Computed values

Au2AgSn4 in R-3m was studied in PET-OMAD-S (machine-learned potential), where its polycrystalline shear modulus in the Voigt-Reuss-Hill approximation equals 14.40 GPa, its VRH-averaged elastic modulus E equals 40.52 GPa, its stiffness matrix element C11 equals 89.15 GPa, its stiffness matrix element C12 equals 65.67 GPa, its stiffness matrix element C13 equals 60.43 GPa and its stiffness matrix element C33 equals 104.8 GPa.
Within MACE-MPA-0 (machine-learned potential), RbAsI4O12 in C2 is found to have a polycrystalline shear modulus in the Voigt-Reuss-Hill approximation of 8.06 GPa, a VRH-averaged elastic modulus E of 19.39 GPa, a Poisson's ratio (Voigt–Reuss–Hill average) of 0.203, a longitudinal sound velocity vl (polycrystalline) of 2.314 km/s, a polycrystalline transverse sound velocity of 1.413 km/s and a Debye temperature derived from elastic moduli of 172.1 K.
triclinic ordered CuIn0.5Al0.5SSe in No. 1 was studied in PET-OMAD-S+D3(BJ) (machine-learned potential), where its polycrystalline shear modulus in the Voigt-Reuss-Hill approximation equals 24.37 GPa, its VRH-averaged elastic modulus E equals 66.22 GPa, its Poisson's ratio (Voigt–Reuss–Hill average) equals 0.359, its longitudinal sound velocity vl (polycrystalline) equals 4.690 km/s, its polycrystalline transverse sound velocity equals 2.202 km/s and its Debye temperature derived from elastic moduli equals 270.6 K.
Within MACE-MPA-0 (machine-learned potential), rhombohedral CCa2GaNi6 in No. 166 is found to have a polycrystalline shear modulus in the Voigt-Reuss-Hill approximation of 45.37 GPa, a VRH-averaged elastic modulus E of 119.2 GPa, a stiffness matrix element C11 of 166.0 GPa, a stiffness matrix element C12 of 73.38 GPa, a stiffness matrix element C13 of 82.27 GPa and a stiffness matrix element C33 of 151.0 GPa.
tetragonal AuSn3Sr in No. 107 was studied in PET-OMat-S (machine-learned potential), where its polycrystalline shear modulus in the Voigt-Reuss-Hill approximation equals 3.14 GPa, its VRH-averaged elastic modulus E equals 9.22 GPa, its stiffness matrix element C11 equals 54.17 GPa, its stiffness matrix element C12 equals 51.89 GPa, its stiffness matrix element C13 equals 44.26 GPa and its stiffness matrix element C33 equals 65.78 GPa.
Ni3CdAl2 in P4/mmm was studied in PET-OMat-S (machine-learned potential), where its polycrystalline shear modulus in the Voigt-Reuss-Hill approximation equals 58.01 GPa, its VRH-averaged elastic modulus E equals 152.1 GPa, its stiffness matrix element C11 equals 174.8 GPa, its stiffness matrix element C12 equals 119.5 GPa, its stiffness matrix element C13 equals 107.5 GPa and its stiffness matrix element C33 equals 187.0 GPa.
In2Al5P3Bi4 in R3m was studied in PET-OMat-S (machine-learned potential), where its polycrystalline shear modulus in the Voigt-Reuss-Hill approximation equals 21.92 GPa, its VRH-averaged elastic modulus E equals 56.68 GPa, its stiffness matrix element C11 equals 74.84 GPa, its stiffness matrix element C12 equals 30.22 GPa, its stiffness matrix element C13 equals 27.86 GPa and its stiffness matrix element C33 equals 90.60 GPa.
trigonal MoTi5 in No. 164 (lattice parameters set to V5Mo values) was studied in MACE-MPA-0 (machine-learned potential), where its polycrystalline shear modulus in the Voigt-Reuss-Hill approximation equals 34.96 GPa, its VRH-averaged elastic modulus E equals 100.4 GPa, its stiffness matrix element C11 equals 308.3 GPa, its stiffness matrix element C12 equals 244.0 GPa, its stiffness matrix element C13 equals 236.6 GPa and its stiffness matrix element C33 equals 324.3 GPa.